## TaMoSi (P-62m), Sb substituting for Si (6-fold site), 1 in 9
SevenNet-0 (machine-learned potential) results
ΔE_sub: 2.06 eV

## Ga4Al3P4As3 (R3m), neutral As-on-Ga antisite (site 3 of 4), 42-atom cell, from the pure elements
PBEsol results
remark: doubtful: it relaxed to a cell whose proportions differ from the given one's by over 8%
formation energy E_f: 2.27 eV

## MnPt2Se6, neutral Se-on-Pt antisite in a sheet, 27-atom cell, from the pure elements
r2SCAN results
formation energy E_f: 2.00 eV

## (110)-oriented Ta₂CN surface (Cmc2₁, no. 36), 12.4 Å film
r2SCAN+rVV10 results
DOS within ~0.2 eV of E_F: 0.436 states/eV per atom

## (010)-oriented GeSi₅ surface (P2/c, no. 13), 10.9 Å film, hydrogen-capped
r2SCAN results
remark: doubtful: the cell's symmetry or starting geometry may have kept it from a lower structure
E_surf with the bulk solid and H₂ molecules as reference states: 0.576 J m-2

## (112̄0)-oriented NiPd₂Co₄ surface (R3m, no. 160), 5.1 Å film
PBEsol results
mean nearest-neighbour distance: 2.371 Å
height difference between the highest and lowest nuclei in the film: 4.237 Å
smallest interatomic separation: 2.291 Å

## W₄NbS₈Se₂ (Cm, no. 8), nanosheet, 2 layers
rVV10 results
DOS within ~0.2 eV of E_F: 0.275 states/eV per atom

## GaAl₄Zn₃ (R3̄m, no. 166)
PBEsol results
DOS within ~0.4 eV of E_F: 0.331 states/eV per atom
ω_max(Γ) of the simulation cell: 307.2 cm-1

## NiPdCo₂ (I4̄m2, no. 119)
EAM (force field) results
C44: 86.12 GPa
polycrystalline Poisson's ratio ν (Hill average): 0.350
polycrystalline longitudinal sound velocity: 4.996 km s⁻¹
aggregate shear-wave velocity V_S: 2.401 km s⁻¹
Debye temperature from elastic wave velocities: 349.2 K

## argyrodite Li₆PO₅Cl, neutral Clᵢ center, 52-atom cell
LDA results
net spin magnetisation per cell: 1 μB
largest single-site spin moment (m_max): 0.356 μB

## Cr3CN (Cmcm)
LDA results
DOS within ~0.4 eV of E_F: 0.854 states/eV per atom

## Zr₅Si₂As (Fmmm, no. 69), neutral Nᵢ center, 32-atom cell
r2SCAN results
displacement d_max of the most displaced host atom: 0.063 Å

## LaRuPd2Al4 (R-3m), neutral Al interstitial, 32-atom cell
r2SCAN+SOC results
DOS within ~0.4 eV of E_F: 0.398 states/eV per atom

## (110)-oriented RuH surface (Fm3̄m, no. 225), 5.6 Å film
PET-MAD-S 1.6 (machine-learned potential) results
surface formation energy: 2.66 J m-2

## Ge₂Te₂S (Cmc2₁, no. 36)
MACE-MPA-0 (machine-learned potential) results
min. optical phonon freq. at Γ (imag. as negative): 27.92 cm-1

## (100)-oriented Zn₅Cu₄Ba₂ surface (C2/m, no. 12), 15.3 Å film
r2SCAN+SOC results
work function φ: 2.42 eV